Calculated properties

orthorhombic AlPTe₄ (#23) was studied in DFT (LDA), where its electronic density of states near the Fermi level (within about 0.2 eV) equals 0.253 states/eV per atom.